Simulation summary

formula & space group & system & functional & volume per atom [Å³ per atom] \\
\hline
SnSi$_{3}$O$_{8}$ & C2 & +3% strain applied along the [010] axis & SevenNet-0 (machine-learned potential) & 17.1 \\
HfCoNiSi$_{2}$ & I$\bar{4}$m2 & (001) in-plane biaxial strain of -0.8% & DFT-PBEsol & 13.0 \\